InBi2SbS6, atomically thin sheet | r2SCAN+D3(BJ) (remark: doubtful) | valence band maximum below the vacuum level 6.06 eV
GeSb2Se2Te2, atomically thin sheet, +0.75% uniaxial strain along the shortest lattice vector | WC (remark: doubtful) | valence band maximum below the vacuum level 5.82 eV
WSSe, atomically thin sheet | DFT-HSE06 (remark: doubtful) | valence band maximum below the vacuum level 6.18 eV
AlSe, atomically thin sheet | PBEsol+D3(BJ) | valence band maximum below the vacuum level 5.13 eV
YOBr, atomically thin sheet | DFT-HSE06 | valence band maximum below the vacuum level 8.09 eV
ZnO, atomically thin sheet | DFT-PBEsol | valence band maximum below the vacuum level 4.42 eV
BN, atomically thin sheet, under an in-plane biaxial strain of +1% | DFT-PBE | valence band maximum below the vacuum level 5.86 eV
As2Te3, atomically thin sheet | HSE06@PBE | valence band maximum below the vacuum level 5.02 eV
MoWS4, atomically thin sheet, uniaxially strained in-plane by +3%, normal to a shortest lattice vector, remaining dimensions unchanged | DFT-PBEsol | valence band maximum below the vacuum level 5.81 eV
MoWTe4, atomically thin sheet, under an in-plane biaxial strain of -1.6% | DFT (LDA) | valence band maximum below the vacuum level 4.99 eV
Pb2SSe, atomically thin sheet | r2SCAN+rVV10 (remark: doubtful) | valence band maximum below the vacuum level 4.51 eV
BiSbSeTe2, sheet | HSE06@PBE (remark: doubtful) | valence band maximum below the vacuum level 5.28 eV